Calculated properties

CdSnSBr2 (Cmcm) was studied in r2SCAN+rVV10, where its formation energy relative to the convex hull equals 0.0 meV/atom, its atomisation energy per atom equals 3.01 eV/atom, its density equals 5.19 g/cc and its formation energy with SOC equals -0.835 eV/atom. Experiment gives CdSnSBr2 (orthorhombic) a density of 5.227 g/cm³ (calculated from X-ray cell). Within r2SCAN+rVV10, LiMg2InTe4 (I-42m) is found to have an energy separation between the two highest valence bands of 0.00 eV.